Q: What does optB88-vdW give for YNbO4 in P-4m2, No. 115?
A: The hole effective mass (harmonic mean over directions) is 1.403 m₀.

Task: estimate the PBE+D3 result for In3GaAl2N6 in Cm, No. 8 (+1% biaxial strain in the (100) plane).
Answer: hole effective mass (harmonic mean over directions) 0.342 m₀

Q: What does DFT (PBE) give for ZrTaCoSi2 in I-4m2, No. 119 (-3% biaxial strain in the (001) plane)?
A: The strain perpendicular to the (001) plane is 2.727 %.

Task: estimate the DFT (PBEsol) result for PbZrO3 in P4mm, No. 99 (on the lattice of PbTiO3).
Answer: VRH shear modulus G 65.69 GPa, Young's modulus (Voigt–Reuss–Hill average) 179.1 GPa, c11 329.2 GPa, c12 130.8 GPa, c13 180.3 GPa and c33 322.6 GPa